Compound, Space group, Method, Result
Sr2AgSb, Fm-3m, r2SCAN+rVV10, n-type DOS effective mass 1.2 m₀; effective density of states for electrons at room temperature 3.4e+19 cm⁻³; E_CB2 − E_CB1 0.71 eV; effective hole mass 0.11 m₀; hole DOS mass mdh 0.62 m₀; valence-band effective DOS at room temperature 1.2e+19 cm⁻³
YPd₄Cu₃, P4/mmm, r2SCAN meta-GGA, average partial charge on yttrium by Bader partitioning 1.71 e; average partial charge on palladium by Bader partitioning -0.50 e; average partial charge on copper by Bader partitioning 0.10 e
Mg₅In₅Ga₂, C2/m, r2SCAN meta-GGA, L* (CIELAB colour) 94; a* (CIELAB colour) 0.00; b* value 0.00; C* 0.00
V5FeRu2, I4/mmm, r2SCAN meta-GGA, net magnetization 0.13 T; spin polarization at EF 5 %
Sc₂Pt₄SnSi, Amm2, r2SCAN meta-GGA, optical reflectivity R at 450 nm 46 %; optical reflectivity R at 550 nm 49 %; optical reflectivity R at 633 nm 48 %; optical reflectivity R at 650 nm 48 %
SrPd₄In₆, P6̄m2, r2SCAN meta-GGA, "abs. cross section per particle volume (small sphere in water, 400–700 nm) 24 μm²/μm³; abs. cross section per particle volume (small sphere in water, 700–1350 nm) 3.4 μm²/μm³"
Y3IrPd2Sn3, P-62m, r2SCAN meta-GGA, partial DOS of Y 4d states at EF per eV and Y atom 0.55; partial DOS of Ir 5d states at EF per eV and Ir atom 0.27; partial DOS of Pd 4d states at EF per eV and Pd atom 0.13; partial DOS of Sn 5s states at EF per eV and Sn atom 0.011; partial DOS of Sn 5p states at EF per eV and Sn atom 0.37
V5SiC2, I4/mcm, r2SCAN meta-GGA, reflection dip wavelength λ_dip 400 nm; reflectivity at the dip wavelength 45 %